With AM05, we obtain for Li2TaNbO6 (R3) (+2.4% biaxial strain in the (0001) plane) an electron band mass of 1.20 m_e.

With PW91, we obtain for TaSbO5 (Amm2) an electron band mass of 0.48 m_e.

With PBE, we obtain for Cd2Zn4S3Te3 (Cm) (+2% biaxial strain in the (001) plane) an electron band mass of 0.09 m_e.

Calculations on ordered Mg<sub>0.4</sub>Zn<sub>0.6</sub>O (Cm) (shear strain of +3% between the [010] and [001] directions) with PBEsol yield an electron band mass of 0.24 m_e.

Calculations on calcite-type nickelous carbonate (+2% strain applied along the [11-20] axis) with PBEsol (remark: doubtful) yield an electron band mass of 7.52 m_e.

Calculations on ordered Mg<sub>0.4</sub>Cd<sub>0.2</sub>Zn<sub>0.4</sub>O (R3m) with PBEsol yield an electron band mass of 0.19 m_e.

Calculations on SbScAl<sub>2</sub>O<sub>6</sub> (R3) with PBEsol yield an electron band mass of 0.77 m_e.

Calculations on Al<sub>5</sub>C<sub>3</sub>N (P6<sub>3</sub>/mmc) (+2% strain applied along the [0001] axis) with PBE+D3 yield an electron band mass of 0.35 m_e.

With mBJ, we obtain for HfFe<sub>2</sub>PbO<sub>6</sub> (R3) (remark: doubtful) an electron band mass of 8.24 m_e.

With PBEsol, we obtain for ZrLaNO<sub>2</sub> (Pmma) an electron band mass of 0.49 m_e.

With revTPSS, we obtain for sodium lanthanum titanate (NaLaTi<sub>2</sub>O<sub>6</sub>) (Fm-3m) an electron band mass of 0.55 m_e.

With PBEsol, we obtain for silver orthothiophosphate (Ag<sub>3</sub>PS<sub>4</sub>) (Pmn2<sub>1</sub>) ((001) in-plane biaxial strain of +2.4%) an electron band mass of 0.22 m_e.

With PBEsol, we obtain for ordered Mg<sub>0.5</sub>Cd<sub>0.5</sub>SnO<sub>3</sub> (R3) (+3% strain applied along the [0001] axis) an electron band mass of 0.22 m_e.

Calculations on SnHf<sub>3</sub>O<sub>8</sub> (P-4m2) with LDA yield an electron band mass of 0.45 m_e.

With PBEsol, we obtain for ordered Ge<sub>0.25</sub>Si<sub>0.75</sub>O<sub>2</sub> (P-4) ((001) in-plane biaxial strain of +0.8%) an electron band mass of 0.60 m_e.

With vdW-DF-cx, we obtain for ordered Cd<sub>0.5</sub>Zn<sub>0.5</sub>Sc<sub>2</sub>O<sub>4</sub> (F-43m) an electron band mass of 0.38 m_e.

Calculations on ordered Sn<sub>1.5</sub>Ge<sub>1.5</sub>N<sub>4</sub> (C2) (+1% strain applied along the [100] axis) with RPBE yield an electron band mass of 0.12 m_e.

Calculations on BiGe2SbSe5 (P3m1) with r²SCAN yield an electron band mass of 0.17 m_e.

Calculations on BiHfSrKO<sub>6</sub> (F-43m) ((001) in-plane biaxial strain of +2.25%) with PBEsol (remark: doubtful) yield an electron band mass of 0.35 m_e.

With PBE, we obtain for Al<sub>2</sub>ScLaO<sub>6</sub> (R32) an electron band mass of 2.13 m_e.

With GFN1-xTB (tight binding), we obtain for WMoS3Se (Cm) (-0.75% biaxial strain in the (100) plane) (remark: doubtful: it relaxed to a cell whose proportions differ from the given one's by over 8%) an electron band mass of 0.98 m_e.

With revTPSS, we obtain for HfZrGe2O8 (I-4) an electron band mass of 0.76 m_e.

With LDA, we obtain for ordered Al<sub>0.75</sub>In<sub>0.25</sub>N (Pm-3m) (uniaxial strain ∥ [110]: -3%, transverse dimensions constant) an electron band mass of 0.37 m_e.

Calculations on ScLaBr<sub>4</sub>Cl<sub>2</sub> (Pm) (-0.75% strain applied along the [001] axis) with PW91 (remark: doubtful: the cell may not be fully relaxed) yield an electron band mass of 2.13 m_e.

Calculations on ordered TiSi<sub>0.5</sub>Ge<sub>0.5</sub>O<sub>4</sub> (Immm) ((001) in-plane biaxial strain of +1%) with r²SCAN yield an electron band mass of 0.73 m_e.

With r²SCAN, we obtain for ordered Ba<sub>0.5</sub>Sr<sub>0.5</sub>TiO<sub>3</sub> (P4/mmm) ((001) in-plane biaxial strain of +1.5%) an electron band mass of 0.61 m_e.

Measurements on TiO2 (I41/amd) find an electron mass of 1 m_e (anatase, single crystal). With GFN1-xTB (tight binding), we obtain for anatase titanium(IV) oxide (I4<sub>1</sub>/amd) (remark: doubtful) an electron band mass of 1.04 m_e.

With PBEsol, we obtain for ordered W<sub>0.75</sub>Mo<sub>0.25</sub>O<sub>3</sub> (P4) ((100) in-plane biaxial strain of -3.6%, no out-of-plane cell relaxation) (remark: doubtful) an electron band mass of 0.24 m_e.

With PBEsol, we obtain for ScLuSi<sub>2</sub>S<sub>7</sub> (C2) (at 8 GPa) an electron band mass of 0.67 m_e.

Calculations on anatase-type zirconium(IV) oxide (I4<sub>1</sub>/amd) with PBEsol yield an electron band mass of 0.61 m_e.

With r²SCAN, we obtain for TlSbO<sub>3</sub> (R-3) (in the KSbO<sub>3</sub> lattice) an electron band mass of 0.93 m_e.

With PBE, we obtain for ZnMgSiO<sub>4</sub> (C2/m) (-1% strain applied along the [010] axis) an electron band mass of 0.36 m_e.